HfIr12In3B2 in P-4m2, compare: mixture | DFT-PBEsol | PBEsol band gap: 0.00 eV
LaYCo2Ni6B2 in P6/mmm, compare: mixture | DFT-PBEsol | PBEsol band gap: 0.00 eV
beta-B2O3, compare: structure | DFT-PBEsol | PBEsol band gap: 8.41 eV [measured: B2O3 (α, hexagonal, P3121): band gap = 9.0 eV]
AlPO4 in I4/m, compare: structure | DFT-PBEsol | PBEsol band gap: 2.23 eV [measured: AlPO4 (phase not stated): optical gap = 8.1 eV]
ThNi2 in P6/mmm, compare: structure | DFT-PBEsol | PBEsol band gap: 0.00 eV
YPt4In in F-43m, compare: mixture | DFT-PBEsol | PBEsol band gap: 0.00 eV
Sc6Co8Ir8Si7 in Fm-3m, compare: mixture | DFT-PBEsol | PBEsol band gap: 0.00 eV